First-principles data

compound & space group & system & theory & remark & result \\
\hline
magnesium beryllium sulfide (Mg₁₂BeS₁₃) & R3, #146 & - & r²SCANh & - & volume 21.9 Å³/atom \\
CoAlO2(OH)2 & Pm & - & r²SCAN+rVV10 & - & energy of formation -1.90 eV/atom \\
LiNbO3-type ZnPbO₃ & R3c, #161 & ion: O, by: vacancy, directions: 3 & HSE06 (on a learned potential's structures, which DFT didn't relax again where its forces were small, with any size correction from that potential's own relaxations, and in HSE06's lattice) & here with no correction for the supercell's size & migration barrier for O by vacancies in all three directions, by HSE06 0.73 eV \\
RbF·H2O & Cm & - & r²SCAN+rVV10 & - & energy of formation -1.82 eV/atom \\
Ga₅As₃S₃ & Pna2₁, #33 & germanium substituting for arsenic & r²SCAN+rVV10, against HSE06's band edges & - & dopant acceptor level above the valence-band top 0.45 eV; defect's deepest level, from the nearer band edge 0.45 eV \\
potassium tantalum nitride (KTaN₂) & R3̄m, #166 & - & r²SCAN+rVV10 & - & shear modulus 102 GPa; Young's modulus 247 GPa \\
rubidium indium oxide (RbInO₂) & R3̄m, #166 & - & r²SCAN+rVV10 & - & energy of formation -1.81 eV/atom \\
scandium(III) chromate & Fmm2, #42 & (010) surface & r²SCAN+rVV10 & - & semilocal ionisation energy 9.00 eV; semilocal electron affinity 7.18 eV \\
discandium carbide & P3̄m1, #164 & (011̄3) surface & DFT-r2SCAN & - & surface energy 1.20 J/m2 \\
scandium tungsten carbide (ScWC₂) & P6₃/mmc, #194 & - & DFT-r2SCAN & - & net moment 0.00 μB/atom \\
ZnSnN2 & P3m1 & - & DFT-HSE06 & - & calculated band gap 1.77 eV \\
intermetallic TcGa₂Al & P4₂/mnm, #136 & - & DFT-r2SCAN & - & bulk modulus 112 GPa \\
lutetium tungsten oxide (LuWO₄) & P2/c, #13 & - & r²SCAN+U & - & density 9.93 g/cm³; energy above competing phases 9 meV/atom \\
MgCaSrBaSi₂O₈ & P3m1, #156 & - & NEVPT2 & - & energy of Ni²⁺'s ³T2 band 1.07 eV; energy of Ni²⁺'s ³T1(F) band 1.81 eV; energy of Ni²⁺'s ³T1(P) band 3.40 eV \\
CsSeS & P2₁/c, #14 & - & r²SCAN+rVV10 & - & mean surface energy of the equilibrium shape 0.24 J/m²; share of the equilibrium shape on its main form of face 26 %; flatness of the equilibrium shape 1.21; elongation of the equilibrium shape 1.21; sphericity of the equilibrium shape 0.92; formation energy of a 5 nm particle -0.763 eV per atom \\
VWAs4 & C2/m & - & DFT-r2SCAN & the magnetic order is undecided & net moment 0.12 μB/atom \\
Pd₁₀Ni₈Ti₄ScLu & P4mm, #99 & - & DFT-r2SCAN & - & density 9.79 g/cm³; energy above competing phases 55 meV/atom; cohesive energy 4.99 eV/atom; states at Fermi level 0.23 per eV per atom \\
aluminum tantalum sulfide (AlTa₄S₈) & P6₃/mmc, #194 & - & DFT-r2SCAN & - & net moment 0.00 μB/atom \\
BeAl2SiO6 & P21/c & - & DFT-HSE06 & - & calculated least direct gap 6.99 eV \\
barium pyroarsenate & C2/c, #15 & - & derived from a search for surface states (r²SCAN) & - & share of the crystal's semilocal gap that the face keeps 93 % \\
sodium dysprosium titanium oxide (NaDyTi₂O₆) & Pmn2₁, #31 & (100) surface & DFT-r2SCAN & - & surface energy 1.31 J/m2 \\
CsCuSc2S4 & P2/m & (20-3) surface & r²SCAN+rVV10 & - & surface energy 0.47 J/m2 \\
CaCu4Zn5In2 & P4/mbm & (102) surface & DFT-r2SCAN & - & surface energy 1.15 J/m2 \\
intermetallic Ag₃Zn₂Ga & P2₁/m, #11 & - & DFT-r2SCAN & - & calculated band gap 0.00 eV \\